| compound | space group | method | remark | mean magnitude of the group velocity on the Fermi surface [10⁵ m/s] |
|---|---|---|---|---|
| CsCl-type CuPd | - | revPBE | - | 3.879 |
| Au-Sn compound Au3Sn | Fm-3m | r2SCAN meta-GGA | doubtful | 11.49 |